Calculations on Hg2Cd2SeS2Te (Pm) (-2% uniaxial strain along [010]) with SevenNet-l3i5 (machine-learned potential) yield an energy relative to the unstrained cell of 1.292 meV/atom and a uniaxial stress, positive in tension of -0.691 GPa.

Calculations on zinc blende Si0.5Ge0.5 (+3.6% uniaxial strain along [001]) with Tersoff (force field) yield an energy relative to the unstrained cell of 9.262 meV/atom and a uniaxial stress, positive in tension of 3.918 GPa.